Computed values

Task: estimate the r²SCAN+U+rVV10 result for Tl23Cu8MoBr48 in P1.
Answer: rigidity modulus 8 GPa and tensile modulus 21 GPa

Q: What does DD-RSH-CAM with spin-orbit coupling give for NaAgP6O16 in P1?
A: The calculated E_g is 7.76 eV.

Task: estimate the r²SCAN result for Ga3Al5Ge6SiAs9(010) in Cm.
Answer: NH3 adsorption energy ΔE_ads in the molecular state from r2SCAN -1.64 eV

Task: estimate the r²SCAN+rVV10 result for the (230) surface of In4SbAsP2 in Pc.
Answer: surface energy 0.64 J m⁻²

Task: estimate the r²SCAN result for Hf2ZnGaGe2 in Immm.
Answer: heat of formation -0.40 eV atom⁻¹

Task: estimate the HSE result for Ca7Y8Mn8GeNb8O48 in P1.
Answer: calculated band-gap energy (incl. SOC) 3.15 eV

Task: estimate the r²SCAN result for Hf8TlIn2PbB6N2 in P3m1.
Answer: calculated density 12.09 g/cm³, E_hull (compound itself excluded from the hull) 42 meV atom⁻¹, cohesive energy 6.28 eV atom⁻¹ and Fermi-level density of states 0.23 per eV per atom

Q: What does r²SCAN give for RuO4 in C2/c?
A: The magnetization M is 0.00 Bohr magnetons per atom.